Simulation summary

When KLaSiS<sub>4</sub> (space group #4) is calculated with HSEsol, the calculated band gap is 3.59 eV.
When intermetallic Sr<sub>3</sub>Ca<sub>3</sub>Cd<sub>2</sub> (space group #123) is calculated with r2SCAN meta-GGA, the energy of formation is -0.17 eV per atom.
We ran r2SCAN+rVV10 on Bi3IrI2 (space group No. 12) and found that its density is 9.17 g/cm³, its energy above competing phases is 36 meV/atom, its cohesive energy is 3.25 eV/atom and its states at Fermi level is 0.38 per eV per atom.
When Tl<sub>3</sub>BSe<sub>3</sub> (space group #11) is calculated with r2SCAN meta-GGA, the electronic permittivity by r2SCAN is 7.95.
We ran r2SCAN meta-GGA on silver bismuth telluride (space group #227) and found that its density is 8.00 g/cm³, its energy above competing phases is 24 meV/atom and its cohesive energy is 2.60 eV/atom. In experiments on AgBiTe2 (phase not stated), the density is 8.14 g/cm³ (X-ray density).
When manganese platinum fluoride (MnPtF<sub>6</sub>) (space group #148) (transition: Néel) is calculated with r2SCAN+U fit to orders, mean field, the mean-field Néel temperature by the fit to orders is 22 K.
We ran r2SCAN meta-GGA on intermetallic Y<sub>3</sub>Ni<sub>2</sub>RuGa<sub>3</sub> (space group #189) and found that its energy of formation is -0.59 eV per atom.
We ran r2SCAN meta-GGA on magnesium rhodium hydride (Mg<sub>2</sub>RhH<sub>5</sub>) (space group #107) and found that its volume is 8.9 Å³ per atom.
When Sr<sub>2</sub>LuSbO<sub>6</sub> (space group #87) is calculated with r2SCAN meta-GGA, the energy of formation is -2.94 eV per atom.
We ran r2SCAN+rVV10 on Pb5O4S (space group P21/m) (species: O2 S) and found that its energy to give off O2 is 5.09 eV per molecule, its mass that the first step gives off as O2 is 5.7 %, its energy to give off solid S is 1.34 eV per S atom and its mass that the first step gives off as S is 2.8 %.
When ScHfB (space group P-3m1) is calculated with r2SCAN meta-GGA, the energy of formation is -0.47 eV per atom.
We ran GGA-PBE on tantalum beryllium boride (Ta<sub>2</sub>BeB<sub>6</sub>) (space group #191) and found that its net moment is 0.00 μB per atom.
We ran HSE06 hybrid DFT on HBO2 (space group P212121) and found that its calculated band gap is 8.82 eV.
We ran GGA-PBE on cesium lithium chloride (CsLiCl<sub>2</sub>) (space group #129) and found that its density is 2.97 g/cm³, its energy above competing phases is 14 meV/atom and its cohesive energy is 3.23 eV/atom.
We ran r2SCAN meta-GGA on calcium silver copper oxide (CaAgCu<sub>4</sub>O<sub>8</sub>) (space group #82) and found that its volume is 10.8 Å³ per atom.
When barium bismuth fluoride (BaBiF<sub>6</sub>) (space group #148) is calculated with r2SCAN+rVV10, the energy of formation is -3.01 eV per atom.
We ran r2SCAN meta-GGA on intermetallic CoIr<sub>2</sub>Pd<sub>2</sub> (space group #164) and found that its density is 15.64 g/cm³, its cohesive energy is 5.42 eV/atom and its states at Fermi level is 0.937 per eV per atom.
When RbBSe<sub>3</sub> (space group #14) is calculated with HSE06 hybrid DFT, the calculated least direct gap is 2.62 eV.
We ran r2SCAN+rVV10 on Ca<sub>4</sub>SbPO (space group #129) and found that its energy of formation is -1.90 eV per atom.
When iron gallium fluoride (FeGa<sub>2</sub>F<sub>9</sub>) (space group #164) is calculated with r2SCAN+U (remark: the magnetic order is undecided), the largest atomic moment is 4.12 μB, the magnetisation is 0.00 T and the lead of parallel spins over the best other order is -6 meV per magnetic atom.
When BaY(BO<sub>3</sub>)(CO<sub>3</sub>) (space group #11) is calculated with GGA-PBE, the energy of formation is -2.68 eV per atom.
We ran GGA-PBE on Zr<sub>2</sub>O<sub>3</sub>S (space group #129) and found that its calculated band gap is 1.83 eV.
When Heusler UPd2Pb is calculated with r2SCAN meta-GGA, the density is 13.10 g/cm³, the energy above competing phases is 51 meV/atom, the cohesive energy is 4.56 eV/atom and the states at Fermi level is 0.94 per eV per atom.
We ran r2SCAN meta-GGA on Gd2CdSb4 (space group P-4m2) and found that its energy of formation is -0.77 eV per atom.